Calculated properties

Calculations on a (111) film of Rh (ca. 9 Å thick) with SCAN yield a work function of 5.13 eV. With SevenNet-0 (machine-learned potential), we obtain for ZnCdV₂O₇ (C2) a volume of 13.7 Å³/atom. With DFT-PBEsol, we obtain for a neutral O vacancy in BaScO2I (Cmcm) (30-atom cell) a largest shift of a host atom of 0.117 Å. Calculations on In₃NPAs (P3m1) with DFT-r2SCAN yield a formation energy of -0.12 eV/atom. Calculations on the (11-20) surface plane of InAl₂P₃ (P3m1) (slab thickness = 8.0 Å) with DFT-PBE yield an ionization energy of 5.60 eV. Calculations on the (11-20) surface plane of SnSi₂Ge₃ (P3m1) (H-terminated 8.1 Å slab) with DFT-PBE yield an electron affinity of 3.36 eV. With r2SCAN+D3(BJ), we obtain for the (110) surface plane of zinc-blende BP (slab thickness = 6.4 Å) an ionization energy of 5.98 eV. Calculations on the V_{Ge}[0] defect (next to 3 Ge and 1 Sn) in SnGe₃ (R3m) (28-atom supercell, Ge-rich conditions) with PET-OMat-S (machine-learned potential) yield a formation energy of 1.58 eV. With r2SCAN+D3(BJ), we obtain for a sheet of ScAgP2S6 (P-31c) (1 layer) an electron affinity of 4.08 eV. With RPBE, we obtain for the (110) surface plane of chalcopyrite CuAlSe₂ (slab thickness = 4.0 Å) an ionization energy of 5.64 eV. With non-SCC DFTB (tight binding), we obtain for the (10-10) surface plane of CSi₂ (P-3m1) (slab thickness = 8.3 Å) a surface energy of 1.70 J/m2. Calculations on AuCoNi₂Sn₄ (P2/m) with DFT-PBE yield a density of states within about 0.4 eV of the Fermi level of 0.518 states/eV per atom. Calculations on the V_{N}[0] defect (next to 4 In) in In₃GaN₃As (P3m1) (32-atom simulation cell, with respect to the elemental phases) with DFT-r2SCAN yield a formation energy of 0.95 eV. Calculations on the Liᵢ[0] defect in diamond cubic Si (Fd-3m) (54-atom simulation cell, with respect to the elemental phases) with rSCAN (remark: doubtful: it includes the strain energy of another functional's geometry) yield a formation energy of 0.39 eV. Calculations on the S_{Cu}[0] defect in CuCrS₂ (R3m) (periodic cell with 28 atoms) with optB88-vdW yield a net spin moment of the cell of 20 μB and a largest spin moment on one atom of 2.750 μB. With DFT-PBEsol, we obtain for MoC (P6₃/mmc) a lattice constant a of 2.886 Å, a lattice constant c of 5.675 Å, a density of 8.761 g/cm³, a mean distance to the nearest neighbour of 2.188 Å and a shortest distance between two atoms of 2.188 Å. Experiment gives MoC (phase not stated) a density of 9159 kg/m³.